DFT results

At the r2SCAN meta-GGA level, a neutral O interstitial in BaCuGa3 [I4mm] (25-atom cell) shows a density of states N(E) averaged over approximately E$_F$ ± 0.4 eV of 0.397 states/eV per atom.

According to r2SCAN meta-GGA, the C$_{N}$ defect (site 2 of 2) in ordered Ba$_{0.5}$Ca$_{0.5}$N$_2$ [C2] (1 of 16 replaced) has a density of states N(E) averaged over approximately E$_F$ ± 0.4 eV of 0.440 states/eV per atom.

According to HSE06 hybrid DFT, Mn substituting for Ni in LaSc2Ni [P4/mmm] (1 in 8) has a density of states N(E) averaged over approximately E$_F$ ± 0.4 eV of 0.852 states/eV per atom.

At the HSE06 hybrid DFT level, the neutral Ge$_{i}$ defect in BaPd$_6$Ge$_4$ [P$\bar{6}$m2] (33-atom supercell) shows a density of states N(E) averaged over approximately E$_F$ ± 0.4 eV of 0.329 states/eV per atom.